Calculated properties

Mn2NiO2F5 [P-1] / PBE+U / volume: 13.1 Å³ per atom
CdTi<sub>2</sub>C [R-3m, No. 166] / r²SCAN / density of states within about 0.2 eV of the Fermi level: 0.476 states/eV per atom / mean Fermi velocity: 3.605 10⁵ m/s
SrSbAsO<sub>6</sub> [P312, No. 149], [1-100], [0001] shear strain component = +1.5% / GGA-PBEsol / theoretical band gap: 3.08 eV
YbBiO<sub>2</sub> [R-3m, No. 166] / GGA-PBEsol / volume: 16.8 Å³ per atom
C<sub>6</sub>H<sub>5</sub>N<sub>3</sub>OS [P2<sub>1</sub>, No. 4], under 2 GPa pressure / rVV10 (remark: without LO-TO splitting) / highest zone-center phonon frequency: 3132 cm⁻¹
C<sub>7</sub>H<sub>8</sub>N<sub>4</sub>S [P2<sub>1</sub>, No. 4] / DSH / theoretical band gap: 4.93 eV
Ti<sub>4</sub>Fe<sub>5</sub>Ga [P4/mmm, No. 123] / PET-OMat-S (machine-learned potential) / shear modulus (Hill average): 95.41 GPa / Young's modulus (Hill average): 242.3 GPa / elastic constant C11: 330.2 GPa / elastic constant C12: 99.02 GPa / elastic constant C13: 94.29 GPa / elastic constant C33: 344.2 GPa
RbNaNiO<sub>2</sub> [C2/m, No. 12] / r²SCAN / net magnetic moment: 0.00 μB per atom